Computed values

TaP (P-62m) by DFT-PBEsol => N(E) within ~0.2 eV of EF 0.350 states/eV per atom